Simulation summary

Calculations on NbMoRuCo in Pmmm with DFT-PBEsol yield a shear sound speed (polycrystalline) of 2.826 km s⁻¹ and a Debye temperature ΘD from the average sound velocity of 393.3 K.
With DFT-PBEsol, we obtain for TaSbO5 in P2/m a shear sound speed (polycrystalline) of 3.231 km s⁻¹ and a Debye temperature ΘD from the average sound velocity of 449.1 K.
Calculations on cubic lead zirconium oxide (started as Pmmm) with DFT-PBE yield a shear sound speed (polycrystalline) of 3.146 km s⁻¹ and a Debye temperature ΘD from the average sound velocity of 426.6 K.
Calculations on CdHgZn2S4 in P1 (P1 order with 58% unlike pairs) with Stillinger-Weber (force field) yield a shear sound speed (polycrystalline) of 2.321 km s⁻¹ and a Debye temperature ΘD from the average sound velocity of 275.5 K.
Calculations on Al2AsSb in P-4m2 with RPBE yield a shear sound speed (polycrystalline) of 2.970 km s⁻¹ and a Debye temperature ΘD from the average sound velocity of 325.1 K.
With DFT (LDA), we obtain for Al3As2P in P3m1 a shear sound speed (polycrystalline) of 3.584 km s⁻¹ and a Debye temperature ΘD from the average sound velocity of 426.6 K.
With DFT-PBE, we obtain for Al4P3As in P-4m2 a shear sound speed (polycrystalline) of 4.122 km s⁻¹ and a Debye temperature ΘD from the average sound velocity of 490.4 K.
Calculations on dicopper tin trisulfide in Cm (Cm order) with PET-OMAD-S (machine-learned potential) yield a shear sound speed (polycrystalline) of 1.861 km s⁻¹ and a Debye temperature ΘD from the average sound velocity of 232.4 K. Measurements on Cu2SnS3 (phase not stated) find a Debye temperature of 214 K.